Calculated properties

Ti6C5O (C2/m), (010) surface, 4.5 Å film by PBEsol => surface energy per unit area 4.28 J/m2
BaGeAs (#187), (11-20) face, film 13.7 angstroms in thickness by PBEsol => D(E) averaged from about 0.2 eV below to about 0.2 eV above E_F 0.284 states/eV per atom